DFT results

Task: estimate the rev-vdW-DF2 result for HfSSe (space group P2_1/m).
Answer: calculated smallest direct gap 0.674 eV

Task: estimate the HSE06+D3(BJ) result for In5Ga3Se8 (space group Pm).
Answer: formation energy -0.6 eV/atom

Q: What does r2SCAN meta-GGA give for MgHf5Ir6 (space group Immm)?
A: The lattice constant a is 4.372 Å, the lattice constant b is 7.089 Å, the lattice constant c is 13.13 Å, the density is 16.89 g/cm³, the mean distance to the nearest neighbour is 2.788 Å and the shortest distance between two atoms is 2.767 Å.

Task: estimate the HSE06 hybrid DFT result for BaNiGa2 (space group P2_1/m).
Answer: calculated band gap 0.0 eV